Formula; System; Method; Remark; log10 of the site-normalised net rate (s⁻¹) at 150 °C, parallel reactions not considered; log10 of the site-normalised net rate (s⁻¹) at 250 °C, parallel reactions not considered; log10 of the site-normalised net rate (s⁻¹) at 350 °C, parallel reactions not considered
amorphous SiO2 with 4.1 OH per nm²; "reaction Mo(CO)6 → Mo(CO)5* + CO at a full inhibitor layer of butyl(dimethylamino)dimethylsilane (bound by SiMe2(nBu)(NMe2) + H* → SiC6H15* + C2H7N; 2.1 per nm²), less one molecule per cell,, 1.45 nm² cell, gas at 10 Pa"; transition-state theory on HSE06-D3(BJ)//r²SCAN+rVV10; "not checked against measurements; one patch of a glass that a learned potential made; the slab has a lower form; with estimated vibrations"; -9.8; -7.9; -6.7